Compound	Space group	Method	Result
CuBTe2	Pna21	r2SCAN+rVV10	calculated density 6.38 g cm⁻³; E$_{coh}$ 3.73 eV atom⁻¹
lithium lutetium bismuth telluride (Li$_2$LuBiTe$_4$)	P2/m	r2SCAN+rVV10	calculated density 6.63 g cm⁻³; energy relative to competing phases 15 meV atom⁻¹; E$_{coh}$ 3.57 eV atom⁻¹
Sr$_2$Cu$_2$MgTiS$_6$	P2$_1$/c	r2SCAN+rVV10	calculated density 4.11 g cm⁻³; energy relative to competing phases 12 meV atom⁻¹; E$_{coh}$ 4.67 eV atom⁻¹
Na5Ca7Co4N12	C2	DFT (r2SCAN)	calculated density 3.18 g cm⁻³; energy relative to competing phases 57 meV atom⁻¹; E$_{coh}$ 3.94 eV atom⁻¹; DOS at the Fermi level 0.17 per eV per atom